| compound | system | functional | remark | thermochemical threshold at 0 K [eV] |
|---|---|---|---|---|
| electron-attachment-induced cleavage of vapor-phase AuI2 into neutral AuI and the atomic iodine anion | - | CCSD(T)//ωB97X-D3(BJ) | not checked against measurements; includes a large, rough spin-orbit shift | -1.17 |
| the gas-phase dissociative ionization e⁻ + CrO2H(OiPr) → Cr(O)H(OiPr)⁺ + O + 2 e⁻ | - | ωB97M-V//ωB97X-D3(BJ) | not checked against measurements; the double hybrid and the other functionals disagree | 13.27 |
| gas-phase ion-pair dissociation e⁻ + PCl5 → PCl4⁺ + Cl⁻ + e⁻ | - | ωB97M-V//ωB97X-D3(BJ) | not checked against measurements | 5.63 |
| electron-attachment-induced cleavage of vapor-phase SiH2F2 into neutral SiH2F and the atomic fluorine anion | - | ωB97M-V//ωB97X-D3(BJ) | not checked against measurements | 3.48 |
| gas-phase dissociative ionization e⁻ + Rh(allyl)(CO)3 → Rh(allyl)(CO)2 + CO⁺ + 2 e⁻ | - | PBE0-D3(BJ)//ωB97X-D3(BJ) | not checked against measurements | 14.47 |
| gas-phase dissociative electron attachment e⁻ + SeH(OtBu) → SeH⁻ + OtBu | - | PBE0-D3(BJ)//ωB97X-D3(BJ) | not checked against measurements | 0.02 |
| dissociative (e,2e) reaction of gas-phase SiCl yielding Si⁺ and atomic Cl | - | r²SCAN-D4//ωB97X-D3(BJ) | not checked against measurements | 12.74 |
| gas-phase dissociative ionization e⁻ + MoCl4(OEt) → MoCl4 + OEt⁺ (rearranged) + 2 e⁻ | - | B2GP-PLYP-D3(BJ)//ωB97X-D3(BJ) | not checked against measurements | 8.85 |
| dissociative electron attachment to gas-phase SiFClI yielding SiFI⁻ + Cl | - | r²SCAN-D4//ωB97X-D3(BJ) | not checked against measurements | 1.82 |
| the gas-phase dissociative electron attachment e⁻ + B(CF3)3 → B(CF3)2⁻ + CF3 | - | B2GP-PLYP-D3(BJ)//ωB97X-D3(BJ) | not checked against measurements; a ground state's spin is unsure | 2.15 |
| gas-phase dissociative ionization e⁻ + BH3(NMe3) → BH3 + NMe3⁺ + 2 e⁻ | - | ωB97M-V//ωB97X-D3(BJ) | not checked against measurements | 9.25 |
| the gas-phase dissociative ionization e⁻ + RuCl → Ru + Cl⁺ + 2 e⁻ | - | r²SCAN-D4//ωB97X-D3(BJ) | not checked against measurements; includes a large, rough spin-orbit shift; an atom's spin-orbit lowering may be too small | 16.79 |
| gas-phase dissociative electron attachment e⁻ + Ni(CO)2(CNMe) → Ni(CO)(CNMe)⁻ + CO | CNMe: methyl isocyanide | PBE0-D3(BJ)//ωB97X-D3(BJ) | not checked against measurements; the double hybrid and the other functionals disagree | 0.96 |
| electron-attachment-induced cleavage of vapor-phase FeO(OH) into neutral Fe(OH) and the atomic oxygen anion | - | r²SCAN-D4//ωB97X-D3(BJ) | not checked against measurements; a ground state's spin is unsure | 3.50 |
| the gas-phase dissociative ionization e⁻ + i-C3F7CN → (CF3)2CCN + F⁺ + 2 e⁻ | parent molecule: heptafluoroisobutyronitrile | PBE0-D3(BJ)//ωB97X-D3(BJ) | - | 21.35 |
| appearance of H⁺ from gaseous SnHBr2 under electron impact (co-products: SnBr2 + 2 e⁻) | - | CCSD(T)//ωB97X-D3(BJ) | not checked against measurements | 14.67 |
| gas-phase dissociative ionization e⁻ + Sb(iPr)Cl2 → Sb(iPr)Cl⁺ + Cl + 2 e⁻ | - | ωB97M-V//ωB97X-D3(BJ) | not checked against measurements | 11.16 |
| CF3⁺ + B + 2e⁻ fragmentation channel of gas-phase B(CF3) under electron ionization | - | CCSD(T)//ωB97X-D3(BJ) | not checked against measurements | 12.41 |
| gas-phase dissociative electron attachment e⁻ + Mo(C4H6)(CO)2 → Mo(CO)2⁻ + 1,3-C4H6 | ligand: butadiene | PBE0-D3(BJ)//ωB97X-D3(BJ) | not checked against measurements | 1.76 |
| gas-phase dissociative ionization e⁻ + ScCl2(OEt) → ScCl2 + OEt⁺ (rearranged) + 2 e⁻ | - | PBE0-D3(BJ)//ωB97X-D3(BJ) | not checked against measurements | 11.37 |
| electron-impact cracking of RhOI2 gas to RhOI⁺ + I + 2e⁻ | - | PBE0-D3(BJ)//ωB97X-D3(BJ) | not checked against measurements; includes a large, rough spin-orbit shift; a ground state's spin is unsure | 11.09 |
| gas-phase DEA channel Co(CO)(NO)(PF3) + e⁻ → Co(CO)(PF3)⁻ + NO | - | B2GP-PLYP-D3(BJ)//ωB97X-D3(BJ) | not checked against measurements; a ground state's spin is unsure | 0.90 |
| gas-phase dissociative ionization e⁻ + RuCpMe → RuCp + CH3⁺ + 2 e⁻ | - | B2GP-PLYP-D3(BJ)//ωB97X-D3(BJ) | not checked against measurements | 12.74 |
| gas-phase dissociative electron attachment e⁻ + GaCl2(SMe) → GaCl(SMe)⁻ + Cl | - | B2GP-PLYP-D3(BJ)//ωB97X-D3(BJ) | not checked against measurements | 1.67 |
| gas-phase dissociative electron attachment e⁻ + Hf(NMe2)(OH)2 → Hf(OH)2 + NMe2⁻ | - | PBE0-D3(BJ)//ωB97X-D3(BJ) | not checked against measurements | 3.44 |
| gas-phase dissociative electron attachment e⁻ + CF3CH=CF2 → CF2=CH + CF3⁻ | parent molecule: 1,1,3,3,3-pentafluoropropene | B2GP-PLYP-D3(BJ)//ωB97X-D3(BJ) | not checked against measurements | 3.04 |
| electron-impact cracking of MoO2FCl gas to MoO2Cl⁺ + F + 2e⁻ | - | r²SCAN-D4//ωB97X-D3(BJ) | not checked against measurements | 14.96 |
| gas-phase dissociative electron attachment e⁻ + c-C4H2F4 → C4HF4⁻ (SMILES FC1(F)[C]=CC1(F)F) + H | parent molecule: 3,3,4,4-tetrafluorocyclobutene | CCSD(T)//ωB97X-D3(BJ) | not checked against measurements | 2.29 |
| appearance of I⁺ from gaseous SiHClI2 under electron impact (co-products: SiHClI + 2 e⁻) | - | ωB97M-V//ωB97X-D3(BJ) | not checked against measurements | 13.35 |
| the gas-phase dissociative ionization e⁻ + YH(NHMe)2 → Y(NHMe)2 + H⁺ + 2 e⁻ | - | PBE0-D3(BJ)//ωB97X-D3(BJ) | not checked against measurements | 16.52 |
| electron-attachment-induced cleavage of vapor-phase POBr3 into neutral POBr2 and the atomic bromine anion | - | r²SCAN-D4//ωB97X-D3(BJ) | not checked against measurements | -0.58 |
| gas-phase dissociative ionization e⁻ + SeMeBr → SeBr⁺ + CH3 + 2 e⁻ | - | CCSD(T)//ωB97X-D3(BJ) | not checked against measurements | 11.66 |